Simulation summary

| crystal | symmetry | theory | modulus of rigidity (Hill average) [GPa] | Young's modulus (Voigt–Reuss–Hill average) [GPa] | stiffness matrix element C11 [GPa] | stiffness matrix element C12 [GPa] | stiffness matrix element C13 [GPa] |
|---|---|---|---|---|---|---|---|
| Sr2CaBN3 | P4/mmm, No. 123 | GGA-PBEsol | 26.10 | 70.23 | 150.6 | 39.88 | 50.40 |